{"formula": "Mg3Au2In", "sg": "Pmc21", "xc": "HSE06 hybrid DFT", "calculated E_g [eV]": 0.0}
{"formula": "ZrCuGe", "sg": "Pnma, orthorhombic", "case": "(001) slab, slab thickness = 11.0 Å", "xc": "HISS", "calculated E_g [eV]": 0.0}
{"formula": "CrPd2O6", "sg": "C2/m", "case": "sheet, 2 layers", "xc": "HSE06 hybrid DFT", "calculated E_g [eV]": 0.0}
{"formula": "HfPt7", "sg": "I4/mmm, tetragonal", "case": "(100) slab, slab thickness = 9.9 Å", "xc": "r2SCAN+SOC", "calculated E_g [eV]": 0.0}
{"formula": "Ba2SeH2", "sg": "P-3m1, trigonal", "case": "(10-11) slab, slab thickness = 10.4 Å", "xc": "r2SCAN meta-GGA", "calculated E_g [eV]": 2.5}
{"formula": "Heusler MgPd2Sb", "case": "(110) slab, slab thickness = 4.6 Å", "xc": "GGA-PBEsol", "calculated E_g [eV]": 0.0}
{"formula": "Cd2HgSe2Te", "sg": "Cm", "xc": "SG4", "calculated E_g [eV]": 0.0}
{"formula": "WPd2Ag", "sg": "P4/mmm, tetragonal", "case": "(110) slab, slab thickness = 3.9 Å", "xc": "HSE12s", "calculated E_g [eV]": 0.0}
{"formula": "Ba5P4", "sg": "Cmce, orthorhombic", "case": "(001) slab, slab thickness = 12.5 Å", "xc": "HSE06 hybrid DFT", "calculated E_g [eV]": 1.1}
{"formula": "CaYPt4Sn2", "sg": "P-6m2, hexagonal", "case": "(11-20) slab, slab thickness = 9.0 Å", "xc": "HISS", "calculated E_g [eV]": 0.0}
{"formula": "ScRu2Bi", "sg": "Fm-3m, cubic", "case": "(110) slab, slab thickness = 6.8 Å", "xc": "HSE12s+SOC", "calculated E_g [eV]": 0.0}
{"formula": "TaPt2Ni", "sg": "Pmmn, orthorhombic", "xc": "HSEsol+SOC", "calculated E_g [eV]": 0.0}